DFT results

Compound	Symmetry	Case	Functional	Remark	Result
K4Na2Li2TeSe3	Fmm2	-	AK13	doubtful	hole conductivity effective mass (directional harmonic mean) 2.001 m_0
TeBr3	Cm	at p = 0.5 GPa	r²SCAN+D4	-	calculated bandgap energy 2.32 eV